Calculated properties

r²SCAN molecular dynamics gives the recoil ejection of Al from the surface of initially adsorbate-free Al(110) slab with O added at an areal density of 2.2 nm⁻² (kick along the outward normal to the Al atom, which has 6 Al-Al and 2 Al-O bonds to the surface and lies 1.29 Å below the highest atom, 0.90 nm² cell at 0 K, one trajectory after a recoil of 8.335 eV) a rise in potential energy 7.16 fs into the simulation of 1.36 eV, a rise in potential energy 15.94 fs into the simulation of 1.37 eV, a rise in potential energy 24.91 fs into the simulation of 1.42 eV, a rise in potential energy 36.33 fs into the simulation of 3.75 eV, a rise in potential energy 48.25 fs into the simulation of 4.21 eV and a rise in potential energy 58.51 fs into the simulation of 3.29 eV.